{"formula": "MgAg2SiS2Se2", "sg": "C2", "xc": "PBEsol", "mean bond length between the Ag site and its 4 nearest neighbours [Å]": 2.547}
{"formula": "Ag2InSeS2", "sg": "Cc", "xc": "r²SCAN", "mean bond length between the Ag site and its 4 nearest neighbours [Å]": 2.541}